{"compound": "α-cristobalite SiO2(101) surface with 4.9 single silanol groups per nm²", "system": "C atom (in a molecule with no bond to the surface; bonded to 2 H and 2 C) of intact adsorbed (3-aminopropyl)triethoxysilane, coverage 0.61 per nm²", "method": "PBEsol ΔSCF on r²SCAN+rVV10 geometries", "remark": "not checked against measurements", "core-level C 1s binding-energy shift (relative to C bonded to 2 H and 2 C in gaseous APTES) [eV]": 0.41}